DFT results

With r2SCAN, we obtain for the (111) face of Cu₂Ta₄O₁₁ [C2/c, no. 15] a γ_surf of 1.18 J m⁻². Calculations on Ta₃CdP₂S₂ [P-6m2, no. 187] with r2SCAN yield a modulus of elasticity in shear of 41 GPa and a Young's modulus of 107 GPa. Calculations on a dilute Re impurity in Ta₁₁ReGe₂₄ [C222, no. 21] with r2SCAN yield an impurity solution enthalpy of 0.85 eV, a dopant solution enthalpy ΔH_sol at the solid solubility limit of 1.20 eV, a volume change per dopant atom of -4.1 Å^3 and a vacancy–solute binding energy E_b of 0.35 eV. With r2SCAN, we obtain for Mn₂AuTe₆ [Pbca, no. 61] a formation energy of -0.25 eV atom⁻¹.